DFT results

| compound | symmetry | case | method | remark | result |
|---|---|---|---|---|---|
| Al<sub>7</sub>As<sub>3</sub>P<sub>4</sub> | R3m | neutral point defect Vac<sub>As</sub> (site 3 of 3), 42-atom cell | DFT-PBE | - | theoretical largest eigenvalue gap in the neighborhood of the Fermi level 0.556 eV; theoretical HOMO-LUMO energy gap ΔE<sub>HL</sub> 0.000 eV |
| Cu (copper) | - | (110) slab, about 10 Å thick, with Ni for the outermost Cu | DFT-PBE | doubtful | D(E) averaged from about 0.2 eV below to about 0.2 eV above E<sub>F</sub> 0.893 states/eV per atom; electron spin polarization in an energy window around E<sub>F</sub> -51.39 % |
| AlGa<sub>3</sub>N<sub>4</sub> | P3m1 | point defect Cd<sub>Al</sub>, under +3% of biaxial strain in the (0001) plane, 1 in 4 | DFT-PBEsol | doubtful | total spin magnetic moment of the cell 0.938 μ_B |
| fluorite-type LaH2 | Fm-3m | (111) surface, 9.7 Å film | DFT-PBEsol | - | E<sub>vac</sub> − E<sub>F</sub> 2.68 eV |
| AlN<sub>3</sub>Sc<sub>2</sub> | P-3m1 | (10-10)-oriented surface, 8.1 Å film | DFT (LDA) | - | ionization potential 4.05 eV |
| Ag<sub>5</sub>Sr | P6/mmm | - | DFT-PBE | - | D(E) averaged from about 0.4 eV below to about 0.4 eV above E<sub>F</sub> 0.397 states/eV per atom |
| BaFPZn | P4/nmm | (100)-oriented surface, 6.3 Å film | DFT (r2SCAN) | - | conduction band minimum below the vacuum level 2.80 eV |
| Hg<sub>8</sub>S<sub>3</sub>Te<sub>6</sub>Zn | P31m | - | r2SCAN0 | - | theoretical E<sub>gap</sub> 0.74 eV |
| La<sub>3</sub>Si<sub>8</sub>Sr | C222 | - | DFT (LDA) | - | ΔH<sub>f</sub> -0.65 eV atom⁻¹ |
| GeHfO<sub>8</sub>SiZr | P2 | - | DFT (LDA) | - | electron effective mass 0.67 m0 |
| GaHf | P-6m2 | (11-20)-oriented surface, 10.9 Å film | RPBE | - | E<sub>vac</sub> − E<sub>F</sub> 3.12 eV |
| GaInSeTe | - | point defect Pb<sub>Ga</sub> in a sheet, 1 in 9 | DFT (r2SCAN) | doubtful: the moment doesn't fit the electron count, so bands are partly filled on this k-mesh | total spin magnetic moment of the cell 0.516 μ_B; maximum site-projected spin moment 0.053 μ_B |